[transition-state theory on rev-vdW-DF2//r2SCAN+rVV10 (no better than guessing on published processes)] bare W(110) versus amorphous Si3N4 with 4.3 NH2 and 4.3 NH per nm², initial uptake of Hf(NO3)4 after the inhibitor acetic acid (100 Pa; a full layer wherever it stays), precursor at 10 Pa (remark: this method missed its lab check on sticking probabilities; first steps on ideal surfaces, not a film's selectivity; one patch of a glass that a learned potential made; the slab has a lower form; this approach missed its lab check on selectivity; uptake on Si3N4 is rough; uptake on W(110) is rough): log10 of the W(110)/Si3N4 uptake rate ratio at 150 °C = 15.2, log10 of the W(110)/Si3N4 uptake rate ratio at 250 °C = 12.5, log10 of the W(110)/Si3N4 uptake rate ratio at 350 °C = 10.6